Computed values

| crystal | space group | method | remark | energy of mixing from SnO2 and WO2 in the P42/mnm structure [meV/atom] |
|---|---|---|---|---|
| SnW3O8 | #71 | DFT-LDA | doubtful: it includes the strain energy of another functional's geometry | 105.1 |